Ca3Al2Se6 (R3); DFT-HSE06; calculated band gap Eg: 2.55 eV
Ti3Pt3Ge2C (I-4m2, no. 119); HSEsol; calculated band gap Eg: 1.31 eV